Computed values

Formula & Case & Method & Ag–O_sulfuryl distance [angstrom] & Ag–O distance to the hydroxido ligand [angstrom] \\
\hline
aqueous [Ag(SO4)(OH)]²⁻ & linear, singlet, ligand bound by 1 sulfuryl O; ligand, in any protonation state: sulfate & B3LYP-D4/C-PCM with no outer waters & 2.120 & 2.079 \\